DFT results

At the CCSD(T) (PySCF, jul-cc-pV(D+d)Z) level, the combined attack of HF and H2O on F3Si–OSiF3 shows a barrier of -0.173 eV and a reaction energy of -0.211 eV.
At the OrbMol (a learned potential, on PBE0 structures) level, the departure of CO from H3Si-OCF shows a barrier of 0.583 eV and a reaction energy of -2.223 eV.